Calculated properties

ZrWN (#129)
functional: PBEsol
density of states within about 0.2 eV of the Fermi level: 0.878 states/eV per atom
Drude plasma energy (mean over directions): 4.085 eV
Drude plasma energy (in the basal plane): 4.480 eV
Drude plasma energy (along c): 3.149 eV
resistivity times mean free path, ρλ (mean over directions): 9.930 10⁻¹⁶ Ω m²
resistivity times mean free path, ρλ (in the basal plane): 8.591 10⁻¹⁶ Ω m²